First-principles data

When neutral copper in an interstitial position (Cu_i) in triclinic Ge6SSe4Te (P1) (24-atom supercell, elemental reference states) is calculated with HSE06 (remark: doubtful: it includes the strain energy of another functional's geometry), the formation energy E_f is 1.6 eV. When nickel-site iron (FeNi) in monoclinic nickel tungsten oxide (P2/c) (1 out of 4) is calculated with PBEsol+DMFT, the largest local d moment surviving at long times in the paramagnet is 3.723 μ_B and the largest unscreened (instantaneous) d-shell local moment is 3.764 μ_B. We ran optB86b-vdW on the (110) surface of MnRh2Al (Fm-3m) (6.3 Å film) and found that its net magnetic moment μ is 1.1 μ_B/atom. We ran r²SCAN+D4 on a free-standing 2D crystal of rhombohedral Bi2Se2Te (R3m) (layer count 1) and found that its energy of cleavage is 0.3 J m-2. When a neutral Cr vacancy in CrGa4 (Im-3m) (25-atom cell) is calculated with HSE12s, the density of electronic states g(E) within roughly 0.4 eV on either side of the Fermi level is 0.322 states/eV per atom. We ran LDA on the (1 0 0) surface of tetragonal Ag3Cu (P4/nmm) (film thickness 5.7 Å) and found that its vacuum work function is 4.5 eV. We ran HSE06 on triclinic Au2CuAg3In8 (P1) and found that its density of electronic states g(E) within roughly 0.4 eV on either side of the Fermi level is 0.333 states/eV per atom. When trigonal Ba3FeSn2O9 (P-3m1) is calculated with PBEsol+DMFT, the largest local d moment surviving at long times in the paramagnet is 3.899 μ_B and the largest unscreened (instantaneous) d-shell local moment is 4.042 μ_B. We ran MS2 on a neutral palladium vacancy (VPd) in trigonal PdPtGe (P31m) (supercell size: 27 atoms) and found that its density of electronic states g(E) within roughly 0.4 eV on either side of the Fermi level is 0.242 states/eV per atom. We ran r²SCAN+D3(BJ) on neutral fluorine in an interstitial position (F_i) in trigonal TiPt3Se8 (P-3m1) (36-atom supercell, elemental reference states) and found that its formation energy E_f is -1.9 eV. When NiAs-type SnCu is calculated with WC, the density of electronic states g(E) within roughly 0.4 eV on either side of the Fermi level is 0.331 states/eV per atom. When Sc2C3N6 (C2/m) is calculated with r2SCAN, the theoretical widest DOS gap near the Fermi level EF is 2.059 eV and the theoretical E_LUMO − E_HOMO is 2.059 eV. When the (0 1 0) surface of orthorhombic Ru2AgCu3 (Amm2) (film thickness 6.3 Å) is calculated with HISS (remark: doubtful: it includes the strain energy of another functional's geometry), the surface energy σ is 1.5 J m-2. When the (1 1 0) surface of Heusler Ni2CuSb (film thickness 10.4 Å) is calculated with SevenNet-l3i5 (machine-learned potential), the surface energy σ is 0.8 J m-2. We ran HSE06 on the (1 0 0) surface of orthorhombic Pd6CuZn2 (Fmmm) (film thickness 6.0 Å) and found that its vacuum work function is 4.9 eV. We ran HSE06 on the (1 0 0) surface of tetragonal Sn4PSe3 (I4/mmm) (film thickness 5.8 Å) (remark: doubtful: it includes the strain energy of another functional's geometry) and found that its surface energy σ is 0.1 J m-2. We ran PBEsol on Ta substituting for Zn in ilmenite-type ZnSnO3 (R-3) (1 in 8) and found that its substitution energy is -1.4 eV. We ran PBEsol+DMFT on gallium-site aluminum (AlGa) in tetragonal Ta2MoGa (P4/mmm) (1 out of 8) and found that its largest local d moment surviving at long times in the paramagnet is 0.054 μ_B and its largest unscreened (instantaneous) d-shell local moment is 1.666 μ_B. We ran PBEsol on rhombohedral Ti5C3P2 (R-3m) and found that its density of electronic states g(E) within roughly 0.4 eV on either side of the Fermi level is 0.441 states/eV per atom. When the (1 1 1) surface of cubic tellurium (Pm-3m) (film thickness 9.1 Å) is calculated with PET-MAD-S 1.6 (machine-learned potential), the surface energy σ is 0.4 J m-2. We ran PBEsol on the (0 1 0) surface of monoclinic Na2UO3 (C2/m) (film thickness 5.1 Å) and found that its net magnetic moment μ is 0.3 μ_B/atom. When neutral lithium in an interstitial position (Li_i) in matlockite-type cerium(III) oxychloride (24-atom supercell, elemental reference states) is calculated with PBEsol, the formation energy E_f is 1.2 eV. We ran LDA on oxygen-site fluorine (FO) in tetragonal CsRb2IrO4 (I-4m2) (1 out of 16) (remark: doubtful: it includes the strain energy of another functional's geometry) and found that its substitution energy is -1.8 eV. We ran WC on the (010) surface of MgPb4Se5 (C2/m) (8.4 Å film) and found that its CBM depth below vacuum is 3.4 eV. When the (10-10) surface of rhombohedral ScZr3Ru4 (R-3m) (film thickness 6.6 Å) is calculated with MACE-MPA-0 (machine-learned potential), the surface energy σ is 2.2 J m-2. When germanium-site arsenic (AsGe) in hexagonal Hf3Ta2Ge3 (P6_3/mcm) (1 out of 12) is calculated with PBEsol, the substitution energy is -0.1 eV. We ran HSEsol+SOC on the (11-20) surface of MgScAu2Si2 (P-6m2) (4.2 Å film) and found that its density of electronic states g(E) within roughly 0.2 eV on either side of the Fermi level is 0.502 states/eV per atom. When a neutral arsenic vacancy (VAs) in orthorhombic ordered InAs0.25Sb0.75 (Pmm2) (32-atom supercell, elemental reference states) is calculated with HSE06 (remark: doubtful: it includes the strain energy of another functional's geometry), the formation energy E_f is 2.7 eV. When silicon-site nickel (NiSi) in trigonal CoAl6Si2 (P31m) (1 out of 12) is calculated with LDA (remark: doubtful: it includes the strain energy of another functional's geometry), the substitution energy is -1.2 eV. We ran HSE06 on monoclinic Zn3Hg4STe6 (Cm) and found that its theoretical Eg is 0.7 eV. We ran SOGGA on the (1 0 0) surface of monoclinic Co3Ag2Al (C2/m) (film thickness 8.1 Å) (remark: doubtful: it includes the strain energy of another functional's geometry) and found that its surface energy σ is 2.0 J m-2. We ran r²SCAN+rVV10 on cubic HfMn4Ga (F-43m) and found that its density of electronic states g(E) within roughly 0.4 eV on either side of the Fermi level is 1.044 states/eV per atom, its spin polarization P close to the Fermi level is 0.08 % and its maximum site-projected spin moment is 2.221 μ_B.